We ran DFT (PBEsol) on Co5Cu2 (C2/m, no. 12) and found that its average distance between Co and its 12 nearest neighbours is 2.463 Å.